Computed values

| crystal | method | nearest-neighbour Ti_ads–Si_surf distance [Å] | nearest-neighbour N_ads–Si_surf distance [Å] | Ti–N bond length in the adsorbate [Å] | C–N bond length in the adsorbate [Å] | Ti–Cl bond length in the adsorbate [Å] |
|---|---|---|---|---|---|---|
| Ti(N(CH3)2)Cl2 adsorbed on Si-terminated C49-TiSi2(021) (axes a < c < b) | rev-vdW-DF2 | 2.49 | 1.90 | 2.12 | 1.48 | 2.22 |